First-principles data

* Sc₂HfRu₃Si₃ (space group #38): HSE electronic density of states near the Fermi level (within about 0.2 eV) 0.186 states/eV per atom
* B₂PAs (space group #115), [100]–[001] shear strain: +1.5%: r²SCAN lowest zone-center optical phonon frequency (negative if imaginary) 261.0 cm-1, mean phonon thermal conductivity κ_ph at a temperature of 300 K 404.4 W/m-K, κ_L (⊥ c, 300 K) 436.8 W/m-K, κ_ph ∥ c at room temperature 339.5 W/m-K, mean phonon thermal conductivity κ_ph at room temperature, excluding phonon-isotope scattering 431.6 W/m-K
* InGaNAs (space group #31): HSE enthalpy of formation -0.14 eV/atom
* Au₂B (space group #58), in the Pt₂B lattice: HSE calculated E_g 0.00 eV
* Y₂NiMg (space group #123), in the Y₂NiZn lattice: HISS electronic density of states near the Fermi level (within about 0.2 eV) 0.423 states/eV per atom
* InAl₂P₃ (space group #119): r²SCAN calculated E_g 1.88 eV
* Li7O2I3 (space group I4/mmm): PET-OMat-S (machine-learned potential) lowest zone-center optical phonon frequency (negative if imaginary) 41.37 cm-1, mean phonon thermal conductivity κ_ph at a temperature of 300 K 1.384 W/m-K, κ_L (⊥ c, 300 K) 1.927 W/m-K, κ_ph ∥ c at room temperature 0.298 W/m-K, mean phonon thermal conductivity κ_ph at room temperature, excluding phonon-isotope scattering 1.388 W/m-K
* ordered Sc₀.₅Al₀.₅N (space group #156), uniaxially strained by -0.75% along [112̄0]: GGA-PBEsol strain energy E_s 0.383 meV per atom, σ (uniaxial, tension positive) -1.287 GPa
* CaLa₂TiO₆ (space group #148): MACE-MPA-0 (machine-learned potential) lowest zone-center optical phonon frequency (negative if imaginary) 42.28 cm-1
* Zr₄Fe₂Pt₂Bi₃Sb (space group #5): GGA-PBEsol calculated E_g 0.98 eV
* TlCdFBr₂ (space group #11): LDA volume per atom 25.5 Å3/atom
* HfAuCu₄ (space group #216): r2SCAN+SOC enthalpy of formation -0.29 eV/atom
* ordered Zr₀.₂₅Ti₀.₅Hf₀.₂₅O₂ (space group #65): r²SCAN volume per atom 11.5 Å3/atom
* RbLiMgO₂ (space group #12): r²SCAN average distance from Rb to its 20 nearest neighbors 3.292 Å
* ordered Mn₂Ga₀.₅Al₀.₅ (space group #65), (001) biaxial strain, ε = -1.2%: vdW-DF-C09 electronic density of states near the Fermi level (within about 0.2 eV) 0.985 states/eV per atom
* ordered CaCuP₀.₅As₀.₅ (space group #187): r²SCAN volume per atom 19.1 Å3/atom